DFT results

Task: estimate the HSE06+BSE result for CsCl3 (R-3m).
Answer: ground-state direct-exciton binding energy 3.924 eV and E_opt (first bright exciton) 3.182 eV